formula  system  functional  remark  result
Hf0.5Zr0.5O2:(Ba,W) in the polar Pca2₁ phase, on 6.25% and 6.25% of cation sites respectively  mechanically free, single Hf14Zr14Ba2W2O64 SQS, monodomain, long axis as 1, polarization as 3, sign of P taken from the fluorite reference  GGA-PBEsol  not checked against measurements; uncertain, as one strain is very soft  piezoelectric charge constant d33 -3.3 pm/V; piezoelectric charge constant d31 -7.5 pm/V; piezoelectric charge constant d32 -1.0 pm/V; piezoelectric charge constant d15 -4.2 pm/V; piezoelectric charge constant d24 10.3 pm/V
HfO2:(La,V) in the polar Pca2₁ phase, on 6.25% and 6.25% of cation sites respectively  mechanically free, single Hf28La2V2O64 SQS, monodomain, long axis as 1, polarization as 3, sign of P taken from the fluorite reference  GGA-PBEsol  not checked against measurements; uncertain, as one strain is very soft; functionals disagree widely  piezoelectric charge constant d33 -2.0 pm/V
thulium-doped HfO2 in the polar Pca2_1 phase, Tm on 6.25% of cation sites with compensating V_O on 1.56% of O sites  mechanically free, single Hf30Tm2O63 SQS, monodomain, long axis as 1, polarization as 3, sign of P taken from the fluorite reference  r²SCAN+rVV10  not checked against measurements  piezoelectric charge constant d33 -2.1 pm/V; piezoelectric charge constant d31 -2.0 pm/V; piezoelectric charge constant d32 -2.0 pm/V; piezoelectric charge constant d15 -2.1 pm/V; piezoelectric charge constant d24 6.6 pm/V; thin-film piezoelectric coefficient d33,f along c, substrate-clamped -3.33 pm/V
wz-Zn0.67Mg0.33O with Si and compensating vacancies on 2.08% and 2.08% of the cation lattice sites, respectively  stress-free, Zn30Mg16SiO48 SQS supercell, one configuration, monodomain  HSE  the same calculation in r2SCAN+rVV10 missed its lab check  piezoelectric charge constant d33 13.5 pm/V; piezoelectric charge constant d31 -6.1 pm/V; piezoelectric charge constant d15 -9.0 pm/V; thin-film piezoelectric coefficient d33,f along c, substrate-clamped 7.43 pm/V
(Li, Zr)-codoped w-GaN with Li on 8.33% and Zr on 16.7% of cation sites  stress-free, Ga36Zr8Li4N48 SQS supercell, one configuration, monodomain  r²SCAN  the same calculation in r2SCAN+rVV10 missed its lab check  piezoelectric charge constant d33 9.4 pm/V; piezoelectric charge constant d31 -3.4 pm/V; piezoelectric charge constant d15 -3.7 pm/V; thin-film piezoelectric coefficient d33,f along c, substrate-clamped 6.60 pm/V